Computed values

r2SCAN+rVV10 gives tetragonal PaKSe2S (P4/mmm, no. 123) a V/N of 31.1 Å³ per atom. r2SCAN+rVV10 gives triclinic C13H13Br3O3 (P-1, no. 2) a V/N of 10.8 Å³ per atom. r2SCAN+rVV10 predicts that Rb2MgPa2Te6 (C2/m) has a V/N of 39.7 Å³ per atom. r²SCAN predicts that orthorhombic RhNiLa2 (Amm2, no. 38) has a V/N of 23.2 Å³ per atom.